Calculated properties

## wurtzite gallium mononitride (space group P6<sub>3</sub>mc), Mn–Mg defect pair (MnGa–MgGa), charge 0, spin 3/2, about Cs symmetry, nucleus: Mn with 4 N at 1.81 to 1.94 Å, part of the defect and with the most spin
HSE06 results
remark: not checked against measurements
quadrupole coupling eQVzz/h of ⁵⁵Mn: 73.4 MHz
field-gradient asymmetry η: 0.79